DFT results

Calculations on the etch step (*Si)SiF3 + *Ge-F → *Si + *Ge + SiF4(g) (SiF4 leaving, with a neighbour's F; once the site has reacted with 2 F2; Ge in place of one of the site's Si neighbours) on F-terminated Si(100)-(2×1), one F per dimer atom (in-plane supercell area: 1.18 nm2) with HSE06-D3(BJ)//r²SCAN+rVV10 (remark: r2SCAN+rVV10 missed its lab check on desorption) yield a reaction energy with the separated products as the final state of -0.01 eV and a reaction energy of the product desorption step of 0.38 eV. Calculations on the reaction RuO4 → RuO3* + O* at a full inhibitor layer of butylphosphonic acid (bound by BuPO3H2 → PC4H10O3* + ½ H2; 5.7 per nm²) on bare Ru(0001) surface (1.57 nm² periodic slab model) with optB88-vdW//r²SCAN+rVV10 (remark: not checked against measurements; includes a rearrangement of the surface; other bonds change too; the inhibitors move aside, over an unknown barrier; the reference layer relaxed to a lower form) yield an adsorbed-product state energy with respect to the isolated reactants of -3.08 eV. Calculations on cyclo[C(CH)CHCHCHCHCH]* + O* → cyclo[C(C)CHCHCHCHCH]* + OH* on Mo(110) with RPBE//rev-vdW-DF2 (remark: not checked against measurements) yield a ΔE_rxn (species adsorbed separately) of 0.86 eV. With r²SCAN+rVV10//rev-vdW-DF2, we obtain for the N-transfer step from adsorbed NBN to the Ir(111) surface, NBN* → BN* + N* (remark: not checked against measurements) a ΔE_rxn (species adsorbed separately) of -0.64 eV. With rev-vdW-DF2, we obtain for the reaction (Cp)* → CHCHCHCHCH* on Rh(111) precovered with 9.9 O per nm² (periodic surface cell of 1.01 square nanometres) (remark: not checked against measurements; the layer rearranges into a higher form than its reference, and a lower one may exist; the search may have missed a lower arrangement of the layer) a ΔE_rxn (species adsorbed separately) of 1.46 eV. With optB88-vdW//r²SCAN+rVV10, we obtain for the reaction HfCp2Me2 → Hf(C5H5)2Me* + Me* (HfCp2Me2 = bis(cyclopentadienyl)dimethylhafnium) at a full inhibitor layer of (dimethylamino)trimethylsilane (bound by SiMe3(NMe2) → SiC5H14N* + ½ H2; 2.0 per nm²) on bare W(110) surface (1.48 nm² periodic slab model) (remark: not checked against measurements; a product has no bond to the surface, and might desorb; the inhibitors move aside, over an unknown barrier) an adsorbed-product state energy with respect to the isolated reactants of -0.03 eV. Calculations on the CCN* → CN* + C* step on the tetragonal MoSi2(112) surface with Si termination with r²SCAN+rVV10//rev-vdW-DF2 (remark: not checked against measurements; the surface itself rearranges) yield a ΔE_rxn (species adsorbed separately) of 1.13 eV. Calculations on the reaction Ru(tmm)(CO)3 → Ru(tmm)(CO)2* + CO (Ru(tmm)(CO)3 = tricarbonyl(trimethylenemethane)ruthenium) at a full inhibitor layer of methanesulfonic acid (bound by MeSO3H + OH* → CH3SO3* + H2O; 3.4 per nm²) on amorphous SiO2 with 4.1 OH per nm² (1.45 nm² cell) with HSE06-D3(BJ)//r²SCAN+rVV10 (remark: not checked against measurements; one patch of a glass that a learned potential made; the slab has a lower form) yield an adsorbed-product state energy with respect to the isolated reactants of 1.42 eV and a reaction energy including product desorption, relative to the separated reactants of 1.70 eV. With optB88-vdW//r²SCAN+rVV10, we obtain for the reaction Ru(dmbd)(CO)2* + H2 → RuH(CO)2(dmbd·H)* on amorphous Si3N4 with 4.3 NH2 and 4.3 NH per nm², carrying the product of Ru(dmbd)(CO)3 → Ru(dmbd)(CO)2* + CO (1.16 nm² periodic slab model) (remark: not checked against measurements; its edge-sharing tetrahedra may be unusually reactive; one patch of a glass that a learned potential made; the slab has a lower form) an adsorbed-product state energy with respect to the isolated reactants of 0.17 eV. Calculations on Al–I bond cleavage in Al(acac)I* giving Al(acac)* + I* on Al3Sc(111) with Al/Sc termination (acac: acetylacetonate) with optB88-vdW//rev-vdW-DF2 (remark: this method puts whole depositions too far uphill) yield a ΔE_rxn (species adsorbed separately) of 0.25 eV. Calculations on surface decomposition of CH3CH2CH2* to CH3CH2CH* + H* on the Al termination of θ-CuAl2(001) with rev-vdW-DF2 (remark: not checked against measurements) yield a ΔE_rxn (species adsorbed separately) of 0.02 eV.